{"formula": "hexagonal PtSSe", "sg": "P-6m2, hexagonal", "case": "with the lattice vectors of MoSSe", "xc": "WC", "density of states within about 0.2 eV of the Fermi energy [states/eV per atom]": 0.729}
{"formula": "hexagonal LaIr3Si2", "sg": "P6/mmm, hexagonal", "xc": "r2SCAN meta-GGA", "density of states within about 0.2 eV of the Fermi energy [states/eV per atom]": 0.299}